Computed values

Crystal & Symmetry & System & Method & Mean outward shift of the defect site's first shell of neighbours [Å] & Largest shift of a host atom [Å] \\
\hline
tetragonal TiTaCo3Al3 & P-4m2 & neutral titanium on the aluminum site (next to 4 Al, 4 Co and 4 Ta), calculated in a cell of 32 atoms & GGA-PBEsol & 0.028 & 0.084 \\